Mo(C2H4)Br3 adsorbed on Mo(110) | optB88-vdW//rev-vdW-DF2 (remark: the same calculation in rev-vdW-DF2 missed its lab check; some starts fell apart, so it may be short-lived) | formation energy referenced to solid Mo and gas-phase HBr, CH₄ and H₂ -4.61 eV
O-site N dopant in low-density a-InGaZnO₄ (5.24 g/cc), for EF at the conduction band minimum and ½N₂ and ½O₂ reservoirs, at the oxygen site formerly bound to zinc at 2.02 and 2.04 Å and indium at 2.22 and 2.23 Å | HISS (remark: a learned potential made the glass; not checked against measurements, and a related check on crystals missed; one site in one model) | formation energy in charge state -1 3.41 eV
RhF on Rh(111) with 23.8 preadsorbed B atoms per nm², A = 1.01 nm² | RPBE//rev-vdW-DF2 (remark: the same calculation in rev-vdW-DF2 missed its lab check on clean surfaces; the surface itself rearranges; a bond is so stretched that an adsorbate may be little more than its pieces; the layer rearranges into a lower form than its reference; the layer has a lower arrangement that the search missed) | energy of formation from Rh(s), HF(g) and H₂(g) -0.75 eV | ΔE_ads relative to the clean surface (positive = weaker adsorption) -1.76 eV
CCHCCHO adsorbed on Ru(10-11) | optB88-vdW//rev-vdW-DF2 (remark: the same calculation in rev-vdW-DF2 missed its lab check) | formation energy relative to CH₄(g), H₂O(g) and H₂(g) 3.66 eV
CH3CHCHC adsorbed on Si-terminated C54-TiSi2(111) | r2SCAN+rVV10//rev-vdW-DF2 (remark: the same calculation in rev-vdW-DF2 missed its lab check) | formation energy referenced to gas-phase CH₄ and H₂ 4.38 eV
Co(CH2CHCH) adsorbed on Al/Co-terminated CoAl(110) | rev-vdW-DF2 (remark: this method missed its lab check) | energy of formation from Co(s), CH₄(g) and H₂(g) 3.65 eV